DFT results

- Sc₄InGaN₂ in P6̄m2, neutral interstitial N, 32-atom supercell: DFT-HSE06 N(E) within ~0.4 eV of E_F 0.353 states/eV per atom
- orthorhombic tungsten diphosphide, W-site Al, 1/12 substitution: TM N(E) within ~0.4 eV of E_F 0.222 states/eV per atom
- MgCu₂Zn₄ in R3̄m: MACE-MPA-0 (machine-learned potential) E_f -0.1 eV per atom
- Mg4STe3 in Pmm2, neutral Mg vacancy (next to 4 Te), 32-atom cell: DFT-r2SCAN mean radial displacement of the defect's first coordination shell (positive outward) -0.194 Å, maximum host-atom displacement 0.273 Å
- CaInBr₃, slab cut parallel to the (010) plane, thickness of about 14 Å, with substitution of the outermost In by Tl: DFT-PBEsol mean nearest-neighbour distance 2.901 Å, z_max − z_min of the atomic positions 12.72 Å, nearest-neighbor distance between a substituted site and the rest of the film 3.033 Å
- (112̄0) LaPdAuAg surface in R3m, 11.5 Å thin film: DFT-r2SCAN N(E) within ~0.2 eV of E_F 0.410 states/eV per atom
- BaAu₂Ga₂ in P4/nmm, Ga-site In (4-fold site), 1/16 substitution: DFT-PBEsol substitution energy E_sub 0.1 eV
- Ru₃Co₃Ni₂ in Pmm2: DFT-HSE06 total magnetic moment per atom 1.0 μB per atom
- ScInSnF6 in P3: rVV10 directionally averaged hole effective mass (harmonic mean) 3.716 m_0, Hill shear modulus 10.67 GPa, modulus of elasticity (Hill average) 27.25 GPa, elastic stiffness coefficient c11 53.14 GPa, elastic stiffness coefficient c12 33.40 GPa
- A15 Ti₃Ir: DFT-PBEsol N(E) within ~0.4 eV of E_F 1.304 states/eV per atom
- V₂GaC in P6₃/mmc, vanadium-site Al, 1/16 substitution: DFT-HSE06 N(E) within ~0.4 eV of E_F 0.382 states/eV per atom
- (100) Ag₃PTe₄ surface in Pmn2₁, 8.7 Å thin film: BLYP calculated lowest direct bandgap 1.256 eV
- Ag2In2GeO6 in C2/m: DFT-r2SCAN E_f -1.4 eV per atom
- (110) Ti₂Nb₂CN₃ surface in P4/mmm, 4.3 Å thin film: HISS N(E) within ~0.2 eV of E_F 0.463 states/eV per atom
- (112̄0) TiMo₃Ga₂C₂ surface in P3m1, 4.5 Å thin film: DFT-PBEsol electron work function 3.9 eV
- Ta7GeCo4 in Imma, far pair: r2SCAN+SOC (remark: doubtful: the average over energy may be far from the value at the Fermi level itself, and can even change the other way) N(E) within ~0.4 eV of E_F 0.846 states/eV per atom
- K₂MgC₂O₆ in R3̄m, neutral vacancy on the C sublattice, 33-atom supercell: DFT-r2SCAN net μ_spin per cell 2 μB, largest single-site spin moment (m_max) 0.868 μB
- InGaSe2 in Pmma, sheet, 1 layer: r2SCAN+D3(BJ) calculated lowest direct bandgap 2.258 eV
- CdZn5SeTe5 in P3m1: MN12-SX calculated largest eigenvalue gap in the neighborhood of the Fermi level 1.805 eV, calculated ε(lowest unoccupied) − ε(highest occupied) 1.805 eV
- (100) Ti₂Ni₂Ga surface in P4/mbm, 10.0 Å thin film: DFT-HSE06 N(E) within ~0.2 eV of E_F 0.645 states/eV per atom
- Sc₃ZnAl₃Ge₂ in P31m, Ge-site Si, 1/6 substitution: DFT-HSE06 N(E) within ~0.4 eV of E_F 0.352 states/eV per atom
- LaIn, slab cut parallel to the (110) plane, roughly 14 angstroms thick: DFT (LDA) N(E) within ~0.2 eV of E_F 0.885 states/eV per atom
- NaCl-type scandium monoselenide, Sc-site Rh, 1/16 substitution: TM N(E) within ~0.4 eV of E_F 0.572 states/eV per atom
- (110) Ba₂CaFeO₆ surface in Fm3̄m, 5.8 Å thin film: MACE-MPA-0 (machine-learned potential) surface energy 1.2 J/m²